At the r²SCAN+rVV10 level, the trigonal Ba-Mn-Bi compound BaMn₂Bi₂(011̄1) surface (P3̄m1, No. 164) shows a VBM depth below vacuum of 3.84 eV.